A neutral P vacancy defect (Vac_P) (next to 4 Ga) in ordered Ga3.5Al0.5N3P (P3m1, no. 156) (48-atom supercell, referenced to the pure elements) was studied in DFT (PBEsol), where its E_form equals -0.6 eV.